near-interfacial C_i defect in the SiO2-on-4H-SiC(11-20) structure, 1.3 Å into the amorphous SiO2 from interface 2, bonded to 1 C + 1 H + 1 O + 1 Si at charge +2, bonded to 1 O + 2 Si at charge -2
functional: HISS
remark: one site in one model; one charge is only metastable; includes a wider rearrangement of the stack; the defect moves or rebonds away from this site; the same calculation in HSE06 missed its lab check
thermodynamic charge-state transition energy (0/-1) measured from the valence band top of 4H-SiC: 4.91 eV
thermodynamic charge-state transition energy (0/-2) measured from the valence band top of 4H-SiC: 4.60 eV